Q: What does DFT-r2SCAN give for Ag at the Σ9 (114)[1-10] symmetric tilt grain boundary in fcc Rh (substituting for Rh 1.7 Å from the boundary plane, one solute atom per 1.23 nm²) (remark: this method missed its lab check)?
A: The E_seg vs. substitutional solute in bulk Rh (E_seg < 0: segregation favored) is -0.15 eV.

Task: estimate the DFT-r2SCAN result for Ti solute at the Rh(111)∥bcc-Ta(110) CSL interface (substitution on the most open Rh site at one solute atom per 0.75 nm², 6:5 surface-cell supercell, twisted 19.5°, Ta strained by -0.4% and -2.4%) (remark: not checked against measurements; an idealized interface, with no sites tried inside the Ta).
Answer: E_seg vs. substitutional solute in bulk Rh (E_seg < 0: segregation favored) 1.17 eV

Task: estimate the DFT-r2SCAN result for Si at the coincidence interface of Rh(111) with TiN(001) (substituting for Rh 3.3 Å from the interface plane, one solute atom per 1.00 nm², matched at 16:11 surface cells, rotated by 4.3°, TiN strained by 2.4% and -0.8%) (remark: not checked against measurements; an idealized interface, with no sites tried inside the TiN).
Answer: E_seg vs. substitutional solute in bulk Rh (E_seg < 0: segregation favored) -0.13 eV

Q: What does DFT-r2SCAN give for germanium at the coincidence-lattice interface of rhodium (111) with the oxygen-terminated (0001) face of α-quartz SiO2 (substituting on the most compressed Rh site, one solute atom per 0.81 nm², matched at 13:4 surface cells, rotated by 13.9°, SiO2 strained by -1.5% and -1.5%) (remark: not checked against measurements; an idealized interface, with no sites tried inside the SiO2; may depend strongly on the coverage)?
A: The E_seg vs. substitutional solute in bulk Rh (E_seg < 0: segregation favored) is -0.35 eV.